DFT results

HSE06 gives NaLuSeS (P2/m, no. 10) an E<sub>mix</sub> (ref. NaLuSe<sub>2</sub> and NaLuS<sub>2</sub>, both R-3m) of 11.04 meV/atom.